First-principles data

harmonic transition-state theory on optB88-vdW//rev-vdW-DF2 gives *HfBr → *Hf + *Br on the mixed Hf/N-terminated HfN(100) surface (remark: the same calculation in rev-vdW-DF2 missed its lab check on barriers) a log10 k_fwd (s⁻¹) at 200 °C of 6.2, a log10 k_fwd (s⁻¹) at 300 °C of 7.3, a log10 k_fwd (s⁻¹) at 400 °C of 8.1 and a log10 k_b (s⁻¹ per site, unit coverages) at 300 °C of 11.4.
HSE06 on r²SCAN geometries gives Ir_i in a-SiOCN:H (11% H) (charge -1, Fermi level at mid-gap, mean over cells' lowest sites) (remark: not checked against measurements; the glass is a bond-switching model) a solution energy relative to an isolated Ir atom of -3.46 eV.
rev-vdW-DF2 predicts that the band of the C-C stretch of CH3 bonded to C (mixed with the rock of CH3 bonded to C; the higher in wavenumber of 2 such; 2 modes per cell) at the reacting site after the step O-SiMe3* + [AlMe2(OiPr)]2 → O-Al2Me3(OiPr)2* + SiMe4 (earlier: SiMe3(NMe2) binds at O-H and loses NMe2 as HNMe2) on Q³ α-cristobalite SiO₂(101) surface (4.9 SiOH nm⁻²) (1.6 nm² cell) (remark: not checked against measurements; the product may have lower forms) has an IR intensity per cell with the field normal to the surface of 16 km/mol.
optB88-vdW//rev-vdW-DF2 gives the CH₃CH(CH₃)OH* → CH₃CH(CH₂)OH* + H* step on ruthenium(0001) carrying 3.1 preadsorbed N,N'-dimethylacetamidinate (Me-amd) ligands per nm² (1.59 nm² cell, Me-amd: N,N'-dimethylacetamidinate) (remark: the same calculation in rev-vdW-DF2 missed its lab check on clean surfaces' barriers; the barrier may be too high, as the path starts above the reactants' lowest state) an activation energy from the adsorbed reactant of 1.35 eV and a TS energy vs. gas-phase reactant of 0.81 eV.
PBEsol ΔSCF on r²SCAN+rVV10 geometries predicts that a Cl atom (bonded to Sn; accepting an H bond from O; one of 3 alike) of intact adsorbed SnCl4 on amorphous HfO₂ with a surface OH density of 6.7 nm⁻² (coverage 0.84 per nm²) (remark: not checked against measurements; one small patch, and a learned potential made the glass) has a Cl 2p3/2 binding energy shift relative to Cl bonded to Sn in gas-phase SnCl₄ of -3.11 eV.
HSE06 on r²SCAN geometries gives a Ga atom (neighbours O at 1.81, 1.86, 1.91, 2.07 and 2.15 Å; nearest metal Ga at 2.79 Å; 2.67 Å from the defect) at interstitial H (charge +1; as a hydroxyl; nearest metals Zn at 2.5 Å, Zn at 2.5 Å, Ga at 2.7 Å, Zn at 2.9 Å and Zn at 3.3 Å) in a-Ga-Zn-O (cation ratio Ga:Zn = 1:5) (remark: such values missed their lab check; a learned potential made the glass) a quadrupole interaction constant C_Q of the ⁷¹Ga nucleus of 24.1 MHz and an EFG asymmetry parameter η of 0.30.
HSE06-D3(BJ)//r²SCAN+rVV10 gives the reaction ZnEt2 → ZnEt* + Et* (dissociative adsorption) on bare Cu2O(111) (1.24 nm² cell) (remark: not checked against measurements; includes a rearrangement of the surface; the reference surface relaxed to a lower form) a ΔE_ads of the pre-reaction complex (negative when bound) of -2.03 eV.
optB86b-vdW on r²SCAN geometries gives a tungsten atom occupying a silicon lattice site in zirconium disilicide (ZrSi₂) (space group Cmcm, orthorhombic) (the lowest of the inequivalent sites, rich limits set by the pure elements or spontaneous vacancies, ignoring other compounds) (remark: not checked against measurements) a dissolution energy of W from bulk W (Zr-rich) of 1.41 eV and a dissolution energy of W from bulk W (Si-rich) of 2.41 eV.
rev-vdW-DF2 predicts that SiH₂Cl adsorbed on the I-precovered (5.6 nm⁻²), Si-terminated (112) surface of tetragonal MoSi₂ (1.24 nm² cell) (remark: the surface itself rearranges; the layer rearranges into a higher form than its reference, and a lower one may exist; an adsorbed state may be short-lived; the search may have missed a lower arrangement of the layer) has a nearest-neighbor distance from adsorbate Si to surface Si of 2.37 Å, a length of the Si–H bond in the adsorbed state of 1.49 Å and a length of the Si–Cl bond in the adsorbed state of 2.10 Å.
r2SCAN meta-GGA gives cleavage on the (111) plane of InP (space group F-43m) (cut between atomic planes 2.56 Å apart, with In outermost on one side and P on the other) a max. atomic magnetic moment (rigid opening displacement δ = 1.9 Å) of 0.13 μB, a max. atomic magnetic moment (rigid opening displacement δ = 2.6 Å) of 0.18 μB and a max. atomic magnetic moment (rigid opening displacement δ = 3.6 Å) of 0.20 μB.
HSE06 hybrid DFT gives a cobalt atom occupying a silicon lattice site in beta-silicon carbide (net spin 4 μB at charge -1 and 3 μB at charge -2) (remark: the spin is unsure; such values missed their lab check) a spectral width of the emission at T = 0 K (h⁺ capture, initial q = -2) of 0.36 eV.
PBEsol on HSE06 geometries gives a pair made of a scandium atom occupying a gallium lattice site and a nitrogen interstitial in alpha-gallium nitride (charge +2, spin 1/2, about Cs symmetry, nucleus: N with 1 N at 1.18 Å, 1 Ga at 2.04 Å and 1 Sc at 2.37 Å, part of the defect and with the most spin, mean of 2 alike) an a_iso(¹⁴N) of 8.16 MHz, a dipolar hyperfine coupling T of ¹⁴N (A∥ = A_iso + 2T) of 18.3 MHz, a ¹⁴N NQCC of 4.22 MHz and a Voronoi atomic spin population ρ of 0.341 electrons.
transition-state theory on rev-vdW-DF2 with r²SCAN+rVV10's prefactor gives In₁ on bare anatase TiO₂(101) (remark: the same calculation in r2SCAN+rVV10 missed its lab check on barriers) an adatom hop rate per path along the second-easiest diffusion direction at 25 °C of 0.18 s⁻¹, an adatom hop rate per path along the second-easiest diffusion direction at 100 °C of 81 s⁻¹, an adatom hop rate per path along the second-easiest diffusion direction at 250 °C of 86000 s⁻¹ and an adatom hop rate per path along the second-easiest diffusion direction at 400 °C of 4.1e+06 s⁻¹.
ωB97M-V//r²SCAN+rVV10 gives the reaction Ga(NH2)* + 2 F* → Ga vacancy + GaF2(NH2)(g) at a top Ga atom (originally bonded to 3 F and 2 O) on F-terminated β-Ga₂O₃(010) (11.6 F/nm²) (1.37 nm² cell) (remark: not checked against measurements; the surface is metastable, as it has a lower form) an energy to desorb the etch product of 5.61 eV.
r²SCAN-D4/SMD//B3LYP-D4 predicts that H₃O⁺-mediated hydrolysis of the Si–O bond of Si(OH)₃-OH in water (no further explicit waters, etchant at 1 mol/L, associative path) (remark: this method missed its lab check; the change with temperature is unreliable; with so few waters the barrier may be far off) has a log10 of the per-bond transition state theory rate in s⁻¹ at 80 °C in 1 M etchant of 5.3 and a log10 of the per-bond transition state theory rate in s⁻¹ at 160 °C in 1 M etchant of 5.8.
r2SCAN meta-GGA predicts that an unsupported Ø 0.61 nm nanowire with [100] axial orientation, made of Ru₂Si (space group Pnma, orthorhombic) (12 atoms per repeat, as Ru8Si4) has a bond deficit of the ideal cut normalised to the bulk bond count (r_cut = 2.94 Å) of 40 % and a fraction of atoms with CN < CN_bulk in the ideal bulk-truncated structure of 100 %.
r2SCAN meta-GGA predicts that H-decorated O vacancy near the interface of amorphous HfO₂ on amorphous SiO₂ (5.5 Å into the amorphous HfO2 from interface 1) (remark: one site in one model; a lower structure may be missing; not checked against measurements) has a defect passivation energy, H₂ molecule reference, mid-gap Fermi level of amorphous HfO₂ (negative = energy released) of -0.71 eV.
r2SCAN meta-GGA predicts that a Zn atom (bonded to 4 O; 3.94 Å from the defect) at an O vacancy holding two H (charge +2; as one H on metal and a hydroxyl; the missing O was bonded to 4 Zn; nearest metals Zn at 1.9 Å, Zn at 2.0 Å, Zn at 2.2 Å, Zn at 2.4 Å and Zn at 2.7 Å) in amorphous In-Zn oxide (In:Zn = 1:5) (remark: not checked against measurements; a learned potential made the glass; without the cell's charged background, about 0.2 eV higher per unit of positive charge; with the core hole its sign may differ) has a Zn 1s binding energy shift without final-state effects, relative to the Zn average in the defect-free film of 0.42 eV and a Zn 1s binding energy shift without final-state effects, relative to the same atom in the absence of the defect of 0.06 eV.
PBEsol on HSE06 geometries gives a pair made of a hafnium atom occupying an indium lattice site and interstitial fluorine in bixbyite indium oxide (space group Ia3̄, cubic) (charge +1, spin 1/2, on the In site with 6 O at a mean 2.19 Å, about C1 symmetry, nucleus: O with 1 Hf at 2.15 Å and 3 In at 2.19 to 2.22 Å, 2.58 Å from the atom with the most spin) (remark: a lower, rearranged state exists) a ¹⁷O isotropic hyperfine coupling constant of -3.34 MHz, a ¹⁷O anisotropic hfi parameter (A∥ − a)/2 of -10.2 MHz, a ¹⁷O quadrupolar coupling constant C_Q of -0.98 MHz and a Voronoi atomic spin population ρ of 0.061 electrons.
r2SCAN meta-GGA gives interstitial vanadium in tantalum nitride (TaN) (space group P6̄m2, hexagonal) (remark: not checked against measurements) a dissolution energy of V, referenced to bulk V of 9.63 eV.
HSE06 hybrid DFT gives a pair made of a hafnium atom occupying a lanthanum lattice site and a strontium atom occupying a lanthanum lattice site in hexagonal lanthanum oxide (space group P3̄m1, trigonal) (in its lowest form at each charge) (remark: unreliable, as a carrier is only weakly bound; depends on the cell's size; not checked against measurements) a lowest principal value of the defect elastic dipole, q = -2, Fermi energy at the valence-band maximum (expansion positive) of 5.0 eV, an intermediate principal value of the force dipole tensor (elastic dipole, positive for dilation of the crystal) in the -2 charge state, E_F at the valence band top of 5.7 eV and a highest principal component of the elastic dipole tensor, P_max (charge state -2, Fermi level at the valence band maximum, positive for expansion of the host) of 6.9 eV.
HSE06 on r²SCAN geometries gives an O atom (bonded to 1 In and 3 Zn; 2.73 Å from the defect) at an O vacancy holding one H (charge -1; as H on metal; the missing O was bonded to 1 In and 3 Zn; nearest metals Zn at 1.9 Å, Zn at 2.0 Å, Zn at 2.1 Å, In at 2.2 Å and Zn at 3.1 Å) in a-In-Zn-O (cation ratio In:Zn = 1:3) (remark: such values missed their lab check; a learned potential made the glass; it may ionize in a larger cell; metals trap two of the electrons, and in HSE06 such forms are almost never as stable as charge +1) a C_Q(¹⁷O) of -2.24 MHz.
r²SCAN on r²SCAN+rVV10 geometries gives free-standing wz-GaN(0001) (bulk space group P6_3mc, thickness of 7 cation layers) (2×2 cell, with 3 × (OH⁻ added on the positive face and H⁺ added on the negative face), doped with 1 In for Ga per 35 Å² cell, dopants in the outermost cation layer at the polarization's negative face) (remark: not checked against measurements; sensitive to the arrangement of H) a doping-induced change in the vacuum level difference (positive polar surface minus negative polar surface) of 0.03 eV.
ωB97M-V/SMD//B3LYP-D4 gives the third transition state in the aqueous cleavage of the Si-Si bond of Si(SiH3)F2-SiH3 (a cluster model of silicon) by water (6 further explicit waters, in pure water, associative path; at this point: 2 H transfers) a partial charge on the central Si from IAO population analysis of 1.61 e and an IAO charge on the leaving Si of -0.24 e.